Task: estimate the HSE06 result for Mo at an interstitial site in α-AlF<sub>3</sub> in R-3c, #167 (remark: a lower state may be missing; less sure for a partly filled d or f shell; a charge may not be stable; the host's gap may be too narrow; this method missed its lab check).
Answer: (-2/-3) level relative to the valence band maximum 10.43 eV and (-2/-3) level's depth below the conduction band minimum 0.11 eV

Q: What does HSE06 on r2SCAN geometries give for an extra Ru atom in hydrogenated amorphous silicon carbonitride (SiCN:H) with 39% H (mean over cells' lowest sites) (remark: not checked against measurements; the glass is a bond-switching model)?
A: The (+2/+1) level relative to the valence band maximum is 1.15 eV, the (+1/0) level relative to the valence band maximum is 1.60 eV and the (0/-1) level relative to the valence band maximum is 3.24 eV.

Q: What does r2SCAN+rVV10 with spin–orbit coupling give for freestanding 1T-PtSe<sub>2</sub> monolayer with one Ti adatom (remark: such values missed their lab check)?
A: The (+2/+1) level relative to the valence band maximum is -0.69 eV, the (+2/+1) level's depth below the conduction band minimum is 2.09 eV and the vacuum-referenced (+2/+1) charge transition level is -6.44 eV.

Task: estimate the r2SCAN+rVV10 with spin–orbit coupling result for Sb substituting for S in free-standing monolayer 1T-HfS<sub>2</sub> (remark: such values missed their lab check).
Answer: (+2/+1) level relative to the valence band maximum 0.22 eV, (+2/+1) level's depth below the conduction band minimum 1.34 eV, vacuum-referenced (+2/+1) charge transition level -6.42 eV, (+1/0) level relative to the valence band maximum 0.74 eV, (+1/0) level's depth below the conduction band minimum 0.82 eV and vacuum-referenced (+1/0) charge transition level -5.90 eV

Q: What does G₀W₀@r2SCAN + r2SCAN relaxation energies give for a Zn dopant on an In site in bixbyite In<sub>2</sub>O<sub>3</sub> (24d site, 6-fold O coordination, mean distance 2.19 Å) (remark: the host's gap may be too narrow; the carriers probably lie mostly on the host's atoms; not converged with the cell's size; not checked against measurements)?
A: The (+2/+1) level relative to the valence band maximum is 0.12 eV and the (0/-1) level relative to the valence band maximum is 0.92 eV.

Q: What does r2SCAN+rVV10 with spin–orbit coupling give for (Sn_WV_S) pair in suspended monolayer 2H-WS<sub>2</sub> (remark: such values missed their lab check)?
A: The (-1/-2) level relative to the valence band maximum is 1.88 eV, the (-1/-2) level's depth below the conduction band minimum is -0.17 eV and the vacuum-referenced (-1/-2) charge transition level is -3.84 eV.

Q: What does HSE06 give for oxygen interstitial defect in amorphous In-Ga-Zn oxide of metal composition In:Ga:Zn = 2:3:1 (site with a peroxide configuration at q = 0, one O bonded to two In (2.10, 2.13 Å), the other to Ga (1.91 Å) and In (2.33 Å)) (remark: a learned potential made the glass; not checked against measurements, and a related check on crystals missed; one site in one model)?
A: The (0/-2) level relative to the valence band maximum is 1.71 eV.

Task: estimate the dielectric-dependent range-separated hybrid r2SCAN result for chlorine occupying one selenium site in a single layer of 2H-WSe<sub>2</sub> in vacuum with both in-plane lattice constants expanded by 4% (remark: a shallow level, mostly set by the cell's size; depends on the cell's size; such values missed their lab check).
Answer: (+1/0) level relative to the valence band maximum 1.24 eV, (+1/0) level's depth below the conduction band minimum 0.71 eV and vacuum-referenced (+1/0) charge transition level -4.60 eV